According to vdW-DF3-opt2, monoclinic intermetallic TaW5 [No. 12] has a density of states within about 0.2 eV of the Fermi energy of 0.391 states/eV per atom.